{"formula": "tetragonal RuFe2Ni(110) surface", "sg": "P4/mmm", "case": "d_slab = 8.4 Å", "xc": "MACE-MPA-0 (machine-learned potential)", "remark": "doubtful: the cells may differ in a second way, such as a distortion that only some of them made, so their differences needn't come from the stated change", "E_surf [J/m2]": 2.00}
{"formula": "cubic Ag3Pd(111) surface", "sg": "Pm-3m", "case": "d_slab = 9.4 Å", "xc": "EAM (force field)", "E_surf [J/m2]": 1.03}
{"formula": "C54 TiSi2", "sg": "Fddd", "case": "(001) surface, 8.5 Å film", "xc": "GGA-PBEsol", "E_surf [J/m2]": 2.15}
{"formula": "rhombohedral ScZnAlO4(11-20) surface", "sg": "R3m", "case": "d_slab = 8.0 Å", "xc": "GGA-PBEsol", "E_surf [J/m2]": 1.24}
{"formula": "chalcopyrite CdGeAs2", "sg": "I-42d", "case": "(110) surface, 8.4 Å film", "xc": "LDA", "E_surf [J/m2]": 0.67}
{"formula": "hexagonal TaN (tantalum(III) nitride)", "sg": "P-62m", "case": "(10-10) facet, d_slab = 7.5 Å", "xc": "PET-OMAD-S (machine-learned potential)", "E_surf [J/m2]": 2.51}
{"formula": "orthorhombic Fe6Co5Ni(010) surface", "sg": "Cmmm", "case": "d_slab = 11.9 Å", "xc": "EAM (force field)", "E_surf [J/m2]": 1.74}
{"formula": "CoPd", "sg": "R-3m", "case": "(10-10) surface, 6.1 Å film", "xc": "PET-OMat-S (machine-learned potential)", "E_surf [J/m2]": 1.58}
{"formula": "β-Nb2N", "sg": "P-31m", "case": "(10-10) surface, 9.1 Å film", "xc": "PET-OMAD-S (machine-learned potential)", "E_surf [J/m2]": 2.60}
{"formula": "Cu3Se2", "sg": "P-421m", "case": "(100) surface, 9.4 Å film", "xc": "GGA-PBEsol", "E_surf [J/m2]": 1.15}
{"formula": "tetragonal Hf2TiN3(001) surface", "sg": "I4/mmm", "case": "d_slab = 20.2 Å", "xc": "GGA-PBEsol", "remark": "doubtful: it includes the strain energy of another functional's geometry", "E_surf [J/m2]": 1.57}
{"formula": "rhombohedral CoCu(11-20) surface", "sg": "R-3m", "case": "d_slab = 4.9 Å", "xc": "PET-OMat-S (machine-learned potential)", "E_surf [J/m2]": 2.00}
{"formula": "orthorhombic WTiO4(100) surface", "sg": "Pmn21", "case": "d_slab = 5.7 Å", "xc": "GGA-PBEsol", "E_surf [J/m2]": 1.27}
{"formula": "MnP-type platinum monosilicide(100) surface", "case": "d_slab = 11.2 Å", "xc": "PET-OMAD-S (machine-learned potential)", "E_surf [J/m2]": 1.64}
{"formula": "monoclinic TiVO4(010) surface", "sg": "Pc", "case": "d_slab = 13.7 Å", "xc": "MACE-MPA-0 (machine-learned potential)", "E_surf [J/m2]": 0.62}
{"formula": "rock-salt TiC", "sg": "Fm-3m", "case": "(001) surface, 10.8 Å film", "expt.": "TiC (Fm-3m): mean surface energy 1.19 J/m² (face)", "xc": "GGA-PBE", "E_surf [J/m2]": 1.64}
{"formula": "orthorhombic HfTiO4 (hafnium titanate)", "sg": "Pmn21", "case": "(100) facet, d_slab = 7.8 Å", "xc": "SevenNet-0 (machine-learned potential)", "E_surf [J/m2]": 0.50}
{"formula": "fcc palladium(001) surface", "case": "d_slab = 15.5 Å", "expt.": "Pd (fcc, Fm-3m): mean surface energy 2.1 J/m²", "xc": "BLYP", "remark": "doubtful: it includes the strain energy of another functional's geometry", "E_surf [J/m2]": 0.94}
{"formula": "monoclinic Mg3CdO4(010) surface", "sg": "C2/m", "case": "d_slab = 6.2 Å", "xc": "GGA-PBE", "E_surf [J/m2]": 1.64}
{"formula": "orthorhombic TiPdSi2(010) surface", "sg": "Pmc21", "case": "d_slab = 9.5 Å", "xc": "GGA-PBEsol", "E_surf [J/m2]": 1.55}
{"formula": "orthorhombic IrPtSi2(100) surface", "sg": "Pmn21", "case": "d_slab = 5.3 Å", "xc": "r²SCAN+rVV10", "remark": "doubtful: it includes the strain energy of another functional's geometry", "E_surf [J/m2]": 2.32}
{"formula": "tetragonal Na6PbO5(100) surface", "sg": "I4mm", "case": "d_slab = 11.7 Å", "xc": "r²SCAN", "remark": "doubtful: it includes the strain energy of another functional's geometry", "E_surf [J/m2]": 1.04}
{"formula": "MnP-type ZrTe", "sg": "Pnma", "case": "(100) surface, 14.8 Å film", "xc": "GGA-PBE", "E_surf [J/m2]": 1.27}
{"formula": "Ni3Ga4", "sg": "C2/m", "case": "(001) surface, 9.1 Å film", "xc": "SevenNet-0 (machine-learned potential)", "E_surf [J/m2]": 1.08}
{"formula": "monoclinic Cd3Zn2S5(010) surface", "sg": "Cm", "case": "d_slab = 7.9 Å", "xc": "Stillinger-Weber (force field)", "E_surf [J/m2]": 1.00}
{"formula": "monoclinic NaCuO2 (sodium cuprate(III))", "sg": "C2/m", "case": "(010) facet, d_slab = 4.2 Å", "xc": "PET-MAD-S 1.6+D3(BJ) (machine-learned potential)", "E_surf [J/m2]": 2.41}
{"formula": "rutile TiO2", "sg": "P42/mnm", "case": "(001) surface, 7.4 Å film", "expt.": "TiO2 (rutile, P42/mnm): mean surface energy 2.2 J/m² (calorimetry)", "xc": "SevenNet-l3i5+D3(BJ) (machine-learned potential)", "E_surf [J/m2]": 1.91}
{"formula": "cuprostibite (dicopper antimonide)", "case": "(001) facet, d_slab = 12.3 Å", "xc": "WC", "remark": "doubtful: it includes the strain energy of another functional's geometry", "E_surf [J/m2]": 0.67}
{"formula": "LaB5C", "sg": "P4mm", "case": "(110) surface, 11.8 Å film", "xc": "GGA-PBE", "E_surf [J/m2]": 1.98}
{"formula": "B1 magnesium monoxide(110) surface", "case": "d_slab = 9.0 Å", "expt.": "MgO (Fm-3m): mean surface energy 1 J/m² (298 K, in vacuum or inert gas)", "xc": "GGA-PBEsol", "remark": "doubtful: it includes the strain energy of another functional's geometry", "E_surf [J/m2]": 2.30}
{"formula": "FeB-type titanium monosilicide(010) surface", "case": "d_slab = 7.2 Å", "xc": "RPBE", "remark": "doubtful: it includes the strain energy of another functional's geometry", "E_surf [J/m2]": 1.74}
{"formula": "orthorhombic Si2N2O (disilicon dinitride oxide)", "sg": "Cmc21", "case": "(010) facet, d_slab = 8.3 Å", "xc": "LDA", "remark": "doubtful: it includes the strain energy of another functional's geometry", "E_surf [J/m2]": 2.44}